Computed values

Q: What does SevenNet-0 (machine-learned potential) give for a Ru₃Sc₃BP₂(101̄0) slab (P6̄2m) (5.6 Å thick film)?
A: The γ_surf is 1.69 J m⁻².

Q: What does DFT-r2SCAN give for an AlAuNiHf(101̄0) slab (P3̄m1) (3.7 Å thick film)?
A: The γ_surf is 2.24 J m⁻².

Task: estimate the DFT (LDA) result for the (001) surface of AgInSn3 (C2/m) (11.6 Å film) (remark: doubtful: it includes the strain energy of another functional's geometry).
Answer: γ_surf 0.49 J m⁻²

Q: What does DFT-PBEsol give for a CuNiPdLa₂(010) slab (P2₁/m) (4.1 Å thick film)?
A: The γ_surf is 1.11 J m⁻².

Task: estimate the BLYP result for the (101) surface of IrPtSn4 (P4/mmm) (7.4 Å film) (remark: doubtful: it includes the strain energy of another functional's geometry).
Answer: γ_surf 0.29 J m⁻²

Q: What does DFT-PBEsol give for a HP-SnPdLa(101̄0) slab (6.6 Å thick film)?
A: The γ_surf is 1.22 J m⁻².

Q: What does DFT-r2SCAN give for a Pb₃MgS₂Se₂(112̄0) slab (R3m) (4.1 Å thick film) (remark: doubtful: it includes the strain energy of another functional's geometry)?
A: The γ_surf is 0.19 J m⁻².

Task: estimate the DFT-PBEsol result for an AlNi(112̄0) slab (P3m1) (5.4 Å thick film).
Answer: γ_surf 1.78 J m⁻²

Q: What does DFT-PBEsol give for a Co₂La₂Ge₂N(010) slab (C2/m) (9.8 Å thick film)?
A: The γ_surf is 1.57 J m⁻².

Task: estimate the DFT-HSE06 result for an ordered Ta₀.₈₇₅Nb₀.₁₂₅(100) slab (I4/mmm) (9.3 Å thick film) (remark: doubtful: it includes the strain energy of another functional's geometry).
Answer: γ_surf 2.55 J m⁻²

Task: estimate the MACE-MPA-0 (machine-learned potential) result for a Ga₂InP₃(100) slab (C2) (11.8 Å thick film).
Answer: γ_surf 0.65 J m⁻²

Q: What does DFT-r2SCAN give for a Cu₂CeSi₂(100) slab (I4/mmm) (6.0 Å thick film)?
A: The γ_surf is 1.75 J m⁻².

Q: What does WC give for the (100) surface of Mg2Si (P4/nmm) (10.3 Å film) (remark: doubtful: it includes the strain energy of another functional's geometry)?
A: The γ_surf is 0.87 J m⁻².

Q: What does MS-PBEl give for a BaAsF(100) slab (Cmcm) (8.9 Å thick film) (remark: doubtful: it includes the strain energy of another functional's geometry)?
A: The γ_surf is 0.60 J m⁻².

Task: estimate the r²SCAN+rVV10 result for the (010) surface of Au6In2Sn (C2/m) (8.0 Å film) (remark: doubtful: it includes the strain energy of another functional's geometry).
Answer: γ_surf 0.58 J m⁻²

Q: What does DFT (LDA) give for the (10-10) surface of HfPtAl (P-62m) (12.3 Å film) (remark: doubtful: it includes the strain energy of another functional's geometry)?
A: The γ_surf is 2.35 J m⁻².

Q: What does DFT (LDA) give for an ordered Hg₀.₅Zn₀.₅Se(110) slab (I4̄2d) (8.3 Å thick film) (remark: doubtful: it includes the strain energy of another functional's geometry)?
A: The γ_surf is 0.38 J m⁻².

Task: estimate the r²SCAN+rVV10 result for the (100) surface of AuCu2NiSn2 (C2/m) (13.0 Å film).
Answer: γ_surf 1.13 J m⁻²

Q: What does SevenNet-l3i5 (machine-learned potential) give for the (11-20) surface of HfTaB4 (P6/mmm) (7.8 Å film)?
A: The γ_surf is 2.19 J m⁻².

Q: What does SevenNet-l3i5 (machine-learned potential) give for a wurtzite MnTe(112̄0) slab (8.9 Å thick film) (remark: not the ground state)?
A: The γ_surf is 0.27 J m⁻².

Q: What does DFT-PBEsol give for a ZnSc₃Mg(110) slab (Cmcm) (9.1 Å thick film)?
A: The γ_surf is 1.30 J m⁻².

Task: estimate the DFT-r2SCAN result for a WYO₄(010) slab (Cmmm) (6.9 Å thick film).
Answer: γ_surf 0.71 J m⁻²

Q: What does DFT-PBEsol give for a BiCa₂F(001) slab (P2₁/c) (6.9 Å thick film)?
A: The γ_surf is 0.42 J m⁻².

Task: estimate the SOGGA result for the (10-10) surface of Sc2Ni3Si (P63/mmc) (12.8 Å film) (remark: doubtful: it includes the strain energy of another functional's geometry).
Answer: γ_surf 2.16 J m⁻²